Computed values

crystal, space group, functional, result
La2AgAu3Sn4, "P-4m2, no. 115", r2SCAN, Au 5d electron count per atom (filled states) 9.6; occupied Au 5d band centre relative to E_F -5.24 eV; Sn 5s electron count per atom (filled states) 1.5; occupied Sn 5s band centre relative to E_F -7.64 eV; Sn 5p electron count per atom (filled states) 2.9; occupied Sn 5p band centre relative to E_F -3.19 eV
ScMgAl4, "F-43m, no. 216", r2SCAN, Sc 3d electron count per atom (filled states) 1.9; occupied Sc 3d band centre relative to E_F -1.55 eV; Al 3p electron count per atom (filled states) 2.5; occupied Al 3p band centre relative to E_F -3.64 eV
FeRuAlSi, "F-43m, no. 216", r2SCAN, Si 3p electron count per atom (filled states) 2.7; occupied Si 3p band centre relative to E_F -4.79 eV
MnAl2TeO8, "Cmmm, no. 65", r²SCAN+U, Te 5p electron count per atom (filled states) 1.3; mean energy of the filled tellurium 5p states measured from the valence band edge -6.63 eV; O 2p electron count per atom (filled states) 5.0; mean energy of the filled oxygen 2p states measured from the valence band edge -3.39 eV
Y3AuZn, "Cmcm, no. 63", r2SCAN, Y 4d electron count per atom (filled states) 2.2; occupied Y 4d band centre relative to E_F -1.75 eV; Au 5d electron count per atom (filled states) 9.6; occupied Au 5d band centre relative to E_F -5.07 eV; Zn 3d electron count per atom (filled states) 9.9; occupied Zn 3d band centre relative to E_F -7.36 eV
MgZr4Au5, "P4/mmm, no. 123", r2SCAN, Zr 4d electron count per atom (filled states) 3.1; occupied Zr 4d band centre relative to E_F -2.21 eV; Au 5d electron count per atom (filled states) 9.6; occupied Au 5d band centre relative to E_F -5.15 eV
V2Ir3Al, "P4/mmm, no. 123", r2SCAN, V 3d electron count per atom (filled states) 3.8; occupied V 3d band centre relative to E_F -2.44 eV; Ir 5d electron count per atom (filled states) 8.0; occupied Ir 5d band centre relative to E_F -3.66 eV; Al 3p electron count per atom (filled states) 2.3; occupied Al 3p band centre relative to E_F -5.11 eV
Ni2InSn2, "Pmmn, no. 59", r2SCAN, Ni 3d electron count per atom (filled states) 9.0; occupied Ni 3d band centre relative to E_F -2.19 eV; In 5s electron count per atom (filled states) 1.1; occupied In 5s band centre relative to E_F -6.68 eV; In 5p electron count per atom (filled states) 2.2; occupied In 5p band centre relative to E_F -4.57 eV
NaPaOSe2, Cmcm, r2SCAN, Se 4p electron count per atom (filled states) 4.5; mean energy of the filled selenium 4p states measured from the valence band edge -1.98 eV
La3Au4Ga7, "C2/m, no. 12", r2SCAN, La 5d electron count per atom (filled states) 2.2; occupied La 5d band centre relative to E_F -2.68 eV; La 4f electron count per atom (filled states) 0.2; occupied La 4f band centre relative to E_F -1.95 eV; Au 5d electron count per atom (filled states) 9.5; occupied Au 5d band centre relative to E_F -5.22 eV
Y2AuIn8, "P4/mmm, no. 123", r2SCAN, Y 4d electron count per atom (filled states) 2.3; occupied Y 4d band centre relative to E_F -2.41 eV; Au 5d electron count per atom (filled states) 9.5; occupied Au 5d band centre relative to E_F -5.71 eV; In 5s electron count per atom (filled states) 1.1; occupied In 5s band centre relative to E_F -5.67 eV
C12H14Cl6N2Pu, P-1, r²SCAN+rVV10, Pu 5f electron count per atom (filled states) 4.9; mean energy of the filled plutonium 5f states measured from the valence band edge -1.08 eV; C 2p electron count per atom (filled states) 2.8; mean energy of the filled carbon 2p states measured from the valence band edge -4.99 eV; Cl 3p electron count per atom (filled states) 5.4; mean energy of the filled chlorine 3p states measured from the valence band edge -1.68 eV
Sc5AlSb2, "I4/mcm, no. 140", r2SCAN, Sb 5p electron count per atom (filled states) 4.0; occupied Sb 5p band centre relative to E_F -3.41 eV
Cs8Bi2Te, "Immm, no. 71", r²SCAN+rVV10, Cs 5p electron count per atom (filled states) 6.0; mean energy of the filled cesium 5p states measured from the valence band edge -10.12 eV; Bi 6s electron count per atom (filled states) 1.8; mean energy of the filled bismuth 6s states measured from the valence band edge -8.86 eV; Bi 6p electron count per atom (filled states) 4.8; mean energy of the filled bismuth 6p states measured from the valence band edge -0.37 eV
Ni7Pt4Ge, "Cm, no. 8", r2SCAN, Ni 3d electron count per atom (filled states) 8.8; occupied Ni 3d band centre relative to E_F -2.05 eV; Pt 5d electron count per atom (filled states) 9.0; occupied Pt 5d band centre relative to E_F -3.80 eV; Ge 4s electron count per atom (filled states) 1.5; occupied Ge 4s band centre relative to E_F -9.91 eV
LaIn3Te4, R-3m, r²SCAN+rVV10, La 5d electron count per atom (filled states) 1.9; La 4f electron count per atom (filled states) 0.2; occupied La 4f band centre relative to E_F -2.16 eV; In 5s electron count per atom (filled states) 1.6; occupied In 5s band centre relative to E_F -4.27 eV; In 5p electron count per atom (filled states) 1.4
Sr2AgCuSe2F2, "P-4m2, no. 115", r2SCAN, F 2p electron count per atom (filled states) 5.8; mean energy of the filled fluorine 2p states measured from the valence band edge -5.71 eV
ZnRe2O8·4H2O, "P-1, no. 2", r²SCAN+rVV10, H 1s electron count per atom (filled states) 0.3; mean energy of the filled hydrogen 1s states measured from the valence band edge -6.61 eV
Mg2Cu4Al3, "Cmce, no. 64", r2SCAN, Cu 3d electron count per atom (filled states) 9.8; occupied Cu 3d band centre relative to E_F -3.64 eV; Al 3p electron count per atom (filled states) 2.8; occupied Al 3p band centre relative to E_F -3.38 eV
SrAuGa, "P63/mmc, no. 194", r2SCAN, Au 5d electron count per atom (filled states) 9.7; occupied Au 5d band centre relative to E_F -4.83 eV; Ga 4s electron count per atom (filled states) 1.6; occupied Ga 4s band centre relative to E_F -6.20 eV; Ga 4p electron count per atom (filled states) 2.7; occupied Ga 4p band centre relative to E_F -2.11 eV
RbCr2RhO8, "C2/m, no. 12", r2SCAN, O 2p electron count per atom (filled states) 4.7; mean energy of the filled oxygen 2p states measured from the valence band edge -3.69 eV
La2YHfAs4, "P2/m, no. 10", r²SCAN+rVV10, La 5d electron count per atom (filled states) 2.0; La 4f electron count per atom (filled states) 0.2; occupied La 4f band centre relative to E_F -2.07 eV; Y 4d electron count per atom (filled states) 2.0; Hf 5d electron count per atom (filled states) 2.7; As 4s electron count per atom (filled states) 1.5
Tl3YCl6, "C2, no. 5", r²SCAN+rVV10, Tl 6s electron count per atom (filled states) 1.9; mean energy of the filled thallium 6s states measured from the valence band edge -2.87 eV; Tl 6p electron count per atom (filled states) 0.7; Y 4d electron count per atom (filled states) 1.6; Cl 3p electron count per atom (filled states) 5.4; mean energy of the filled chlorine 3p states measured from the valence band edge -1.73 eV
Zr2Ti5Ni2Al, "P4/mbm, no. 127", r2SCAN, Al 3p electron count per atom (filled states) 2.7; occupied Al 3p band centre relative to E_F -2.43 eV